According to r2SCAN+rVV10, La2IrTe [R3m] has an average net Bader charge per La atom of 1.51 e, an average net Bader charge per Ir atom of -1.80 e and an average net Bader charge per Te atom of -1.22 e. According to DFT (r2SCAN), LaPd3P2 [C2/m] has an average net Bader charge per La atom of 1.66 e, an average net Bader charge per Pd atom of -0.21 e and an average net Bader charge per P atom of -0.52 e. According to r2SCAN+rVV10, La6SiSe3S2 [C2/m] has an average net Bader charge per La atom of 1.57 e, an average net Bader charge per Si atom of -1.92 e, an average net Bader charge per Se atom of -1.45 e and an average net Bader charge per S atom of -1.57 e. At the DFT (r2SCAN) level, Os2CaO6 [P-31m] shows an average net Bader charge per Ca atom of 1.68 e, an average net Bader charge per Os atom of 2.34 e and an average net Bader charge per O atom of -1.06 e.